Computed values

With r2SCAN+rVV10, we obtain for bis(tert-butylimido)bis(dimethylamido)molybdenum adsorbed on bare Mo(110) surface (1.54 nm² periodic slab model) a shortest distance from the molecule's N to the surface's Mo of 1.97 Å, a shortest distance from the molecule's Mo to the surface's Mo of 2.65 Å, an elongation of the molecule's most stretched Mo-N bond on adsorption of 18 % and a net Bader charge of the adsorbed molecule of -1.70 e.